Simulation summary

As measured, CsSnCl3 (monoclinic, P21/c) has a density of 3.45 g/cm³ (single crystal, directly measured density). Within r2SCAN+rVV10, CsSnCl3 (Pnma) (no spin) is found to have a density of 3.56 g/cm3 and an energy of cohesion of 3.34 eV atom⁻¹.